## Sb3InO4Se2 (Amm2)
DFT-PBEsol results
E_form: -1.03 eV atom⁻¹

## monoclinic Cu-Au-Ag-Sn compound Cu3Au2Ag3Sn4 (P2/m, no. 10)
SevenNet-0 (machine-learned potential) results
E_form: 0.00 eV atom⁻¹